DFT results

We ran M06-SX on Si₇C (P4̄m2) (biaxially strained by +1% in the (001) plane) (remark: doubtful) and found that its calculated minimum direct band gap is 0.265 eV.